r²SCAN gives monoclinic LiU2PuS4 (space group P2/m, #10) a formation energy from the elements of -1.84 eV atom⁻¹.